Q: What does CCSD(T)//PBE0-D3(BJ) give for the gas-phase reaction SeI2 + H2O → SeI(OH) + HI (remark: not checked against measurements; the barrier from the reactants' complex may be much higher)?
A: The activation enthalpy at 298 K (one step, from separated reactants) is 133.4 kJ/mol.